DFT results

Calculations on the reaction Ni(Cp)* → Ni* + (Cp)* on Al/Ni-terminated NiAl(110) with harmonic transition-state theory on optB88-vdW//rev-vdW-DF2 (remark: the same calculation in rev-vdW-DF2 missed its lab check on barriers) yield a log10 of the forward rate constant in s⁻¹ at 200 °C of -5.3, a log10 of the forward rate constant in s⁻¹ at 300 °C of -2.2, a log10 of the forward rate constant in s⁻¹ at 400 °C of 0.0 and a log10(k_rev/s⁻¹) at 300 °C, per site at unit coverages of 10.8.